Calculated properties

| crystal | system | functional | remark | (+3/+1) charge transition level above the a-In2O3 VBM [eV] |
|---|---|---|---|---|
| substitutional Sn on an In site near the amorphous HfO2/amorphous In2O3 interface | at a depth of 3.0 Å in amorphous In2O3 from interface 1 | HISS | one site in one model; includes a wider rearrangement of the stack; the same calculation in HSE06 missed its lab check | 1.60 |